With PBEsol on HSE06 geometries, we obtain for the scandium-vacancy pair (Sc_Mg–V_Mg) in MgO (charge 0, spin 1/2, about Cs symmetry, nucleus: Mg with 6 O at 2.01 to 2.22 Å, 2.22 Å from the atom with the most spin) (remark: HSE06, which gave the structure, may spread the hole too far; the isotropic part lacks core polarization) an isotropic hyperfine constant a(²⁵Mg) of 2.70 MHz and an anisotropic ²⁵Mg hyperfine coupling constant b (A∥ = a + 2b) of -0.50 MHz.